{"formula": "MnCdGeO4(1 0 0)", "sg": "Pnma, orthorhombic", "xc": "r2SCAN+U+rVV10", "surface formation energy [J/m2]": 1.1}
{"formula": "tetragonal lutetium digermanate(1 0 1)", "xc": "r²SCAN", "surface formation energy [J/m2]": 1.4}
{"formula": "RbLiN2O6(1 0 1)", "sg": "P-42_1m, tetragonal", "xc": "r²SCAN", "surface formation energy [J/m2]": 0.1}
{"formula": "La2BaSe4(2 1 1)", "sg": "I-42d, tetragonal", "xc": "r²SCAN", "surface formation energy [J/m2]": 0.6}
{"formula": "ZnCu3Te4(1 1 4)", "sg": "I-42m, tetragonal", "xc": "r2SCAN+rVV10", "surface formation energy [J/m2]": 0.5}
{"formula": "CuRhTa(1 3 0)", "sg": "Cmcm, orthorhombic", "xc": "r²SCAN", "surface formation energy [J/m2]": 2.2}
{"formula": "B20 cobalt monosilicide(2 1 0)", "sg": "P2_13, cubic", "case": "spin-restricted", "xc": "r²SCAN", "surface formation energy [J/m2]": 2.2}
{"formula": "magnesium aluminium oxide(3 1 2)", "sg": "I-42d, tetragonal", "xc": "r²SCAN", "surface formation energy [J/m2]": 1.8, "expt.": "MgAl2O4 (spinel, Fd-3m): mean surface energy = 1.8 J/m² (surface enthalpy, average over faces, derived indirectly, oxide melt solution calorimetry)"}